DFT results

DD-PBE0 on HSE06 geometries predicts that Au replacing Ti in tetragonal SrTiO3 (charge -2, spin 1/2, about C1 symmetry, nucleus: Ti with 6 O at 1.84 to 2.09 Å, 3.92 Å from the atom with the most spin) (remark: hardly checked against measurements for such a metal; this charge is never the stable one; some of the distortion may be the host's own) has an A_iso(⁴⁷Ti) of -6.84 MHz and a ⁴⁷Ti anisotropic hyperfine coupling b (A∥ = a + 2b) of -1.47 MHz. HSE06 gives Tc replacing Ti in rutile (TiO2) (charge -2, spin 3/2, about Cs symmetry, nucleus: Ti with 6 O at 1.87 to 2.02 Å, 3.56 Å from the atom with the most spin) (remark: hardly checked against measurements for such a metal; this charge is never the stable one; much of the isotropic part may be the PAW potential's error; the orbital term is left out, and may be large) an A_iso(⁴⁷Ti) of 0.33 MHz.